DFT results

Q: What does HSE06 hybrid DFT give for WTi<sub>11</sub>Hf<sub>4</sub>O<sub>32</sub> (#1) (no spin)?
A: The density is 6.23 g/cm³.

Q: What does r2SCAN meta-GGA give for Pb<sub>3</sub>Sr<sub>2</sub>O<sub>8</sub> (#12)?
A: The density is 7.20 g/cm³, the energy above competing phases is -2 meV/atom and the cohesive energy is 4.39 eV/atom.

Q: What does r2SCAN+rVV10 give for AgNb3F18 (P-1) (no spin)?
A: The density is 4.05 g/cm³ and the cohesive energy is 4.74 eV/atom.

Task: estimate the r2SCAN meta-GGA result for Tl2MgB4O10 (P21/c).
Answer: density 6.84 g/cm³, energy above competing phases 21 meV/atom and cohesive energy 5.59 eV/atom

Task: estimate the r2SCAN+rVV10 result for MgAg<sub>2</sub>P<sub>2</sub>S<sub>6</sub> (#15).
Answer: density 3.60 g/cm³, energy above competing phases -8 meV/atom and cohesive energy 3.63 eV/atom

Task: estimate the r2SCAN meta-GGA result for Zr<sub>32</sub>BC<sub>24</sub>N<sub>7</sub> (#123).
Answer: density 6.67 g/cm³, energy above competing phases 13 meV/atom, cohesive energy 7.56 eV/atom and states at Fermi level 0.17 per eV per atom

Q: What does rev-vdW-DF2 give for Cs3Li2GeAsP2 (Cm)?
A: The density is 4.13 g/cm³.

Q: What does r2SCAN+rVV10 give for CsYO2 (P63/mmc)?
A: The density is 5.79 g/cm³, the energy above competing phases is -61 meV/atom and the cohesive energy is 5.68 eV/atom.

Task: estimate the r2SCAN+U result for TiCrLiO<sub>4</sub> (#91).
Answer: density 3.94 g/cm³ and energy above competing phases -10 meV/atom

Task: estimate the r2SCAN meta-GGA result for VMg<sub>2</sub>O<sub>3</sub> (#139).
Answer: density 4.28 g/cm³, energy above competing phases 29 meV/atom and cohesive energy 5.48 eV/atom

Q: What does r2SCAN meta-GGA give for Ti6NiSb6 (P-62m)?
A: The density is 6.66 g/cm³, the energy above competing phases is 40 meV/atom, the cohesive energy is 4.23 eV/atom and the states at Fermi level is 0.58 per eV per atom.

Task: estimate the r2SCAN+rVV10 result for Zn<sub>6</sub>ZrScSrNa (#160).
Answer: density 4.80 g/cm³, cohesive energy 2.59 eV/atom and states at Fermi level 0.579 per eV per atom

Task: estimate the r2SCAN+U result for MnFeVSb<sub>2</sub>P<sub>6</sub>O<sub>24</sub> (#146).
Answer: density 3.67 g/cm³ and energy above competing phases -1 meV/atom

Task: estimate the r2SCAN meta-GGA result for GaAuSc<sub>2</sub> (#225).
Answer: density 7.69 g/cm³, energy above competing phases 26 meV/atom, cohesive energy 4.32 eV/atom and states at Fermi level 0.48 per eV per atom

Task: estimate the r2SCAN meta-GGA result for Re<sub>5</sub>WSc<sub>3</sub> (#74).
Answer: density 13.29 g/cm³, energy above competing phases 17 meV/atom, cohesive energy 6.73 eV/atom and states at Fermi level 0.46 per eV per atom

Q: What does r2SCAN+rVV10 give for LiCu2B3S6 (I-42d)?
A: The density is 3.52 g/cm³, the energy above competing phases is 10 meV/atom and the cohesive energy is 4.55 eV/atom.

Q: What does r2SCAN+rVV10 give for IrKTe<sub>2</sub> (#166)?
A: The density is 7.30 g/cm³, the energy above competing phases is 51 meV/atom and the cohesive energy is 3.97 eV/atom.

Task: estimate the r2SCAN meta-GGA result for Zn<sub>3</sub>Mg<sub>2</sub>Sb<sub>4</sub>O<sub>15</sub> (#158).
Answer: density 6.20 g/cm³, energy above competing phases 84 meV/atom and cohesive energy 4.32 eV/atom

Q: What does r2SCAN+U+rVV10 give for CuGa2Si4O12 (P21)?
A: The density is 3.85 g/cm³ and the energy above competing phases is 40 meV/atom.

Task: estimate the r2SCAN+rVV10 result for Sr6Ca3Sn7Se16 (Pm-3n).
Answer: density 5.05 g/cm³, energy above competing phases 40 meV/atom and cohesive energy 4.18 eV/atom

Q: What does r2SCAN+rVV10 give for SnSe<sub>2</sub> (#122)?
A: The density is 5.03 g/cm³, the energy above competing phases is 67 meV/atom and the cohesive energy is 3.33 eV/atom.
In the lab, SnSe2 (P-3m1) shows a cohesive energy of 3.03 eV per atom (heats of formation). In the lab, SnSe2 (trigonal, P-3m1) shows a density of 6.01 g/cm³.

Q: What does r2SCAN meta-GGA give for InTi2OTe2 (P4/mmm)?
A: The density is 5.74 g/cm³, the cohesive energy is 4.52 eV/atom and the states at Fermi level is 0.408 per eV per atom.

Task: estimate the r2SCAN+U result for W<sub>3</sub>NiCs<sub>2</sub>O<sub>12</sub> (#155).
Answer: density 6.84 g/cm³ and energy above competing phases 64 meV/atom

Task: estimate the rev-vdW-DF2 result for alpha-SnSe (Pnma).
Answer: density 6.02 g/cm³
As measured, it has a density of 6.179 g/cm³ (orthorhombic, 300 K).

Q: What does r2SCAN meta-GGA give for Cu<sub>3</sub>AsTe<sub>4</sub> (#215)?
A: The density is 6.08 g/cm³, the energy above competing phases is 14 meV/atom, the cohesive energy is 3.01 eV/atom and the states at Fermi level is 0.39 per eV per atom.

Q: What does r2SCAN+rVV10 give for LaZrGe2 (P21/m)?
A: The density is 6.97 g/cm³, the energy above competing phases is 72 meV/atom, the cohesive energy is 5.45 eV/atom and the states at Fermi level is 0.42 per eV per atom.

Task: estimate the r2SCAN meta-GGA result for Nb10Co2Pt3 (Pnnm).
Answer: density 11.01 g/cm³, cohesive energy 6.40 eV/atom and states at Fermi level 0.82 per eV per atom

Task: estimate the r2SCAN+rVV10 result for CdZn7P16 (Pc).
Answer: density 3.71 g/cm³, energy above competing phases 6 meV/atom and cohesive energy 3.20 eV/atom

Task: estimate the r2SCAN+rVV10 result for Cu2MgSnS4 (I-42m).
Answer: density 4.07 g/cm³, energy above competing phases 29 meV/atom and cohesive energy 3.95 eV/atom

Task: estimate the r2SCAN meta-GGA result for NaGa2Mo6N9 (P-6).
Answer: density 6.75 g/cm³, cohesive energy 5.14 eV/atom and states at Fermi level 0.104 per eV per atom

Task: estimate the r2SCAN meta-GGA result for Ti<sub>4</sub>Si<sub>2</sub>C<sub>3</sub> (#164).
Answer: density 4.36 g/cm³, cohesive energy 6.39 eV/atom and states at Fermi level 0.274 per eV per atom

Q: What does r2SCAN+U+rVV10 give for TlCu2O4 (I41/a)?
A: The density is 8.68 g/cm³.